According to DFT-r2SCAN, the (10-2) surface of Na2Si2O5 [P21/c] (ending in O over O and Si) has an energy of occupied surface states above the valence band maximum of 0.54 eV, a surface LUMO depth below the bulk conduction band minimum of 0.25 eV and an azimuthally averaged tensile surface stress of 0.2 N/m.
At the DFT-r2SCAN level, the (0 1 0) facet of Cs2NaCoC6N6 [P2_1/c, no. 14] (outermost layer N, subsurface N, C and C, from the bulk band edges) shows an electron affinity of 3.02 eV.
At the DFT-r2SCAN level, the (1 1 2) facet of TlPd2Li [I4/mmm, no. 139] (outermost layer TlPd2Li, subsurface TlPd2Li) shows a work function Φ of 4.07 eV.
According to r2SCAN with HSE06 band edges, Eu on Ga's site in CuPt-ordered GaAlAs2 [R3m] (in the growth that favours it most) (remark: further charges may be stable) has a formation energy (charge +2, Fermi level at VBM) of 3.11 eV, a formation energy (charge 0, Fermi level at VBM) of 2.52 eV and a formation energy (charge -1, Fermi level at VBM) of 3.52 eV.
At the DFT-r2SCAN level, the (100) surface of PtHg4 [Im-3m] (ending in half a plane of Hg over Pt) shows an outward relaxation of surface Hg atoms relative to the slab center of 0.30 angstrom.
At the r2SCAN+U level, V3SrO8 [C2/m, no. 12] shows a magnetic moment of 0.08 Bohr magnetons per atom.
At the DFT-r2SCAN level, the (1 0 -2) facet of AlSiO4H phase Egg (outermost layer O, subsurface O and SiH) shows an outward relaxation of surface O atoms relative to the slab center of 0.03 angstrom.
According to r2SCAN+rVV10, the (1 0 0) facet of alpha-HIO3 (outermost layer O, subsurface H, I and O, from the bulk band edges) has an electron affinity of 3.40 eV.